Compound & Method & Remark & Dissociation energy at 0 K [eV] \\
\hline
gas-phase dissociation As(OEt)3⁻ → As(OEt)2⁻ + OEt & ωB97M-V//ωB97X-D3(BJ) & not checked against measurements; a structure keeps a stray imaginary mode; the ion is at best metastable & 2.00 \\
gas-phase dissociation MoCp(CO)2(NO)⁻ → MoCp(CO)2⁻ + NO & ωB97M-V//ωB97X-D3(BJ) & not checked against measurements & 2.48 \\
CCl$_2$Br$_2$⁺(g) dissociating from its rearranged geometry to CClBr$_2$(g) and Cl⁺(g) & ωB97M-V//ωB97X-D3(BJ) & not checked against measurements; the ion is at best metastable & 5.75 \\
gas-phase dissociation Zr(OMe)3⁻ → Zr(OMe)2 + OCH3⁻ & ωB97M-V//ωB97X-D3(BJ) & not checked against measurements; a ground state's spin is unsure; spin-contaminated & 3.88 \\